compound; case; method; remark; Cu 2p3/2 BE (vs. EF, one-point calibration to experiment) [eV]; binding energy offset of the copper 2p3/2 photoemission peak from the substrate's own peak [eV]; Cu 2p3/2 CLS in the initial-state approximation, relative to the substrate peak [eV]; Cu 2p3/2 XPS shift due to final-state effects, measured from the substrate's own peak [eV]
clean Cu(100); "surface Cu atom (bonded to 8 Cu, and to Xe of the adsorbate; level with the adsorbate-free surface's top heavy atom) beside reacted XeF2 (split into Xe (on Cu) and 2 × F (on Cu)), θ = 0.99 nm⁻²"; r2SCAN ΔSCF on r2SCAN+rVV10 geometries; "its lab check passed, but had no case like this; other products may be lower"; 932.52; -0.28; -0.63; 0.35